Calculated properties

| compound | space group | system | measured | method | remark | E_form [eV/atom] |
|---|---|---|---|---|---|---|
| rhombohedral C3 N4 Ti7 | R3m | - | - | vdW-DF-cx | doubtful: it includes the strain energy of another functional's geometry | -1.6 |
| monoclinic Hf1 Ir1 O8 Ru2 | P2/m | - | - | rev-vdW-DF2 | doubtful: it includes the strain energy of another functional's geometry | -1.7 |
| hexagonal Al1 Cu1 | P6̄m2 | - | Al1 Cu1 (η2, C2/m): formation enthalpy = -39.9 kJ/mol | rSCAN | doubtful: it includes the strain energy of another functional's geometry | -0.1 |
| monoclinic O3 Pd1 Se1 | P2₁/m | sheet, number of layers: 1 | - | rev-vdW-DF2 | - | -0.7 |
| IrCoSi2 | Pmc21 | - | - | SevenNet-l3i5 (machine-learned potential) | - | -0.6 |
| K2Na2H4Se3S | Cm | - | - | PBEsol | doubtful: it includes the strain energy of another functional's geometry | -0.6 |
| orthorhombic Al2 As1 Ga3 Sb4 | Imm2 | - | - | PBE | doubtful: it includes the strain energy of another functional's geometry | -0.2 |
| orthorhombic Hf1 O8 Zr3 | C222 | - | - | PBEsol | - | -3.5 |
| NaBiAsBr | R3m | - | - | PBE+D3(BJ) | - | -0.8 |
| ScInAl2N4 | Pm | - | - | LDA | doubtful: it includes the strain energy of another functional's geometry | -1.4 |
| cubic C4 Si1 W3 | P4̄3m | - | - | PBEsol | - | 0.5 |
| trigonal Hf1 Mn8 Zr3 | P3m1 | - | - | PBEsol | - | -0.2 |